Simulation summary

GGA-PBE predicts that HfZr2TiO8 (I-42m) has a directionally averaged hole effective mass (harmonic mean) of 1.647 m₀.
GGA-PBEsol predicts that ordered In0.6Ga0.4P (R3m) has a directionally averaged hole effective mass (harmonic mean) of 0.159 m₀.
r²SCAN gives Cs2Sn2BrCl5 (I4/mmm) a directionally averaged hole effective mass (harmonic mean) of 0.090 m₀.
GLLB-SC gives YScGaN3 (P3m1) a directionally averaged hole effective mass (harmonic mean) of 0.642 m₀.
LDA predicts that Li2TaNbO6 (R3) (remark: doubtful) has a directionally averaged hole effective mass (harmonic mean) of 2.872 m₀.
RPBE+U predicts that BaSrZr2O6 (P4/mmm) (remark: doubtful) has a directionally averaged hole effective mass (harmonic mean) of 1.239 m₀.
PBE+D3(BJ) gives AuP2SbSe6 (C2) (remark: doubtful) a directionally averaged hole effective mass (harmonic mean) of 0.665 m₀.
GGA-PBE gives Pb7S2Se5 (C2/m) (remark: doubtful) a directionally averaged hole effective mass (harmonic mean) of 0.154 m₀.
GGA-PBEsol gives SnPI (Cm) (under +1.12% shear between [010] and [001]) a directionally averaged hole effective mass (harmonic mean) of 0.604 m₀, an E(ε) − E(0) of 0.200 meV per atom and a shear stress component of 0.188 GPa.
r2SCAN+SOC gives ScAlTe3 (P3m1) a directionally averaged hole effective mass (harmonic mean) of 0.593 m₀.
optB88-vdW predicts that Sc5InN6 (Cmmm) (remark: doubtful) has a directionally averaged hole effective mass (harmonic mean) of 0.516 m₀.
GFN1-xTB (tight binding) gives ordered ZrS1.25Se0.75 (Pm) (remark: doubtful: it relaxed to a cell whose proportions differ from the given one's by over 8%) a directionally averaged hole effective mass (harmonic mean) of 0.736 m₀.